{"formula": "potassium barium uranium sulfide (K3Ba2US6)", "sg": "C2/m, monoclinic", "xc": "r2SCAN+rVV10", "rms displacement of K along the a axis at 298 K [Å]": 0.168, "square root of the b-axis mean-square displacement of K at 298 K [Å]": 0.145, "r.m.s. amplitude of thermal vibration of K along the c-axis at T = 298 K [Å]": 0.149, "rms displacement of Ba along the a axis at 298 K [Å]": 0.096, "square root of the b-axis mean-square displacement of Ba at 298 K [Å]": 0.095, "r.m.s. amplitude of thermal vibration of Ba along the c-axis at T = 298 K [Å]": 0.126}
{"formula": "ThOS", "sg": "P4/nmm, tetragonal", "xc": "r²SCAN", "r.m.s. amplitude of thermal vibration of Th along the c-axis at T = 298 K [Å]": 0.065, "square root of the mean-square displacement (MSD) of Th along an axis normal to c at 298 K [Å]": 0.060, "r.m.s. amplitude of thermal vibration of O along the c-axis at T = 298 K [Å]": 0.076, "square root of the mean-square displacement (MSD) of O along an axis normal to c at 298 K [Å]": 0.073, "r.m.s. amplitude of thermal vibration of S along the c-axis at T = 298 K [Å]": 0.073, "square root of the mean-square displacement (MSD) of S along an axis normal to c at 298 K [Å]": 0.079}
{"formula": "MgSn3Se4", "sg": "R-3m", "xc": "r2SCAN+rVV10", "r.m.s. amplitude of thermal vibration of Mg along the c-axis at T = 298 K [Å]": 0.125, "square root of the mean-square displacement (MSD) of Mg along an axis normal to c at 298 K [Å]": 0.120, "r.m.s. amplitude of thermal vibration of Sn along the c-axis at T = 298 K [Å]": 0.130, "square root of the mean-square displacement (MSD) of Sn along an axis normal to c at 298 K [Å]": 0.122, "r.m.s. amplitude of thermal vibration of Se along the c-axis at T = 298 K [Å]": 0.113, "square root of the mean-square displacement (MSD) of Se along an axis normal to c at 298 K [Å]": 0.103}
{"formula": "GdTaO4", "sg": "P2/c", "xc": "r²SCAN", "rms displacement of Gd along the a axis at 298 K [Å]": 0.063, "square root of the b-axis mean-square displacement of Gd at 298 K [Å]": 0.064, "r.m.s. amplitude of thermal vibration of Gd along the c-axis at T = 298 K [Å]": 0.062, "rms displacement of Ta along the a axis at 298 K [Å]": 0.058, "square root of the b-axis mean-square displacement of Ta at 298 K [Å]": 0.059, "r.m.s. amplitude of thermal vibration of Ta along the c-axis at T = 298 K [Å]": 0.052}
{"formula": "NdZnPO", "sg": "R-3m, rhombohedral", "xc": "r²SCAN", "r.m.s. amplitude of thermal vibration of Nd along the c-axis at T = 298 K [Å]": 0.070, "square root of the mean-square displacement (MSD) of Nd along an axis normal to c at 298 K [Å]": 0.068, "r.m.s. amplitude of thermal vibration of Zn along the c-axis at T = 298 K [Å]": 0.099, "square root of the mean-square displacement (MSD) of Zn along an axis normal to c at 298 K [Å]": 0.090, "r.m.s. amplitude of thermal vibration of P along the c-axis at T = 298 K [Å]": 0.077, "square root of the mean-square displacement (MSD) of P along an axis normal to c at 298 K [Å]": 0.077}
{"formula": "orthorhombic MoRuP", "xc": "r²SCAN", "rms displacement of Mo along the a axis at 298 K [Å]": 0.060, "square root of the b-axis mean-square displacement of Mo at 298 K [Å]": 0.062, "r.m.s. amplitude of thermal vibration of Mo along the c-axis at T = 298 K [Å]": 0.056, "rms displacement of Ru along the a axis at 298 K [Å]": 0.053, "square root of the b-axis mean-square displacement of Ru at 298 K [Å]": 0.052, "r.m.s. amplitude of thermal vibration of Ru along the c-axis at T = 298 K [Å]": 0.055}
{"formula": "Pd(BF4)F", "sg": "P4/n, tetragonal", "xc": "r²SCAN", "r.m.s. amplitude of thermal vibration of Pd along the c-axis at T = 298 K [Å]": 0.082, "square root of the mean-square displacement (MSD) of Pd along an axis normal to c at 298 K [Å]": 0.101, "r.m.s. amplitude of thermal vibration of B along the c-axis at T = 298 K [Å]": 0.129, "square root of the mean-square displacement (MSD) of B along an axis normal to c at 298 K [Å]": 0.108, "r.m.s. amplitude of thermal vibration of F along the c-axis at T = 298 K [Å]": 0.142, "square root of the mean-square displacement (MSD) of F along an axis normal to c at 298 K [Å]": 0.146}
{"formula": "Mn2V3O8", "sg": "C2/m", "xc": "r2SCAN+U", "rms displacement of O along the a axis at 298 K [Å]": 0.082, "square root of the b-axis mean-square displacement of O at 298 K [Å]": 0.084, "r.m.s. amplitude of thermal vibration of O along the c-axis at T = 298 K [Å]": 0.079}
{"formula": "Sr4BiAsO", "sg": "I4mm, tetragonal", "xc": "r2SCAN+rVV10", "r.m.s. amplitude of thermal vibration of Sr along the c-axis at T = 298 K [Å]": 0.111, "square root of the mean-square displacement (MSD) of Sr along an axis normal to c at 298 K [Å]": 0.112, "r.m.s. amplitude of thermal vibration of Bi along the c-axis at T = 298 K [Å]": 0.088, "square root of the mean-square displacement (MSD) of Bi along an axis normal to c at 298 K [Å]": 0.102, "r.m.s. amplitude of thermal vibration of As along the c-axis at T = 298 K [Å]": 0.092, "square root of the mean-square displacement (MSD) of As along an axis normal to c at 298 K [Å]": 0.106}
{"formula": "SrHf(BO3)2", "sg": "R-3, rhombohedral", "xc": "r²SCAN", "r.m.s. amplitude of thermal vibration of O along the c-axis at T = 298 K [Å]": 0.109, "square root of the mean-square displacement (MSD) of O along an axis normal to c at 298 K [Å]": 0.088}
{"formula": "Y4N2SeS2", "sg": "C2/m, monoclinic", "xc": "r²SCAN", "rms displacement of Y along the a axis at 298 K [Å]": 0.076, "square root of the b-axis mean-square displacement of Y at 298 K [Å]": 0.071, "r.m.s. amplitude of thermal vibration of Y along the c-axis at T = 298 K [Å]": 0.074, "rms displacement of N along the a axis at 298 K [Å]": 0.087, "square root of the b-axis mean-square displacement of N at 298 K [Å]": 0.077, "r.m.s. amplitude of thermal vibration of N along the c-axis at T = 298 K [Å]": 0.081}
{"formula": "aluminum vanadium oxide (AlVO3)", "sg": "P2_1/m, monoclinic", "xc": "r2SCAN+U", "rms displacement of O along the a axis at 298 K [Å]": 0.069, "square root of the b-axis mean-square displacement of O at 298 K [Å]": 0.068, "r.m.s. amplitude of thermal vibration of O along the c-axis at T = 298 K [Å]": 0.072}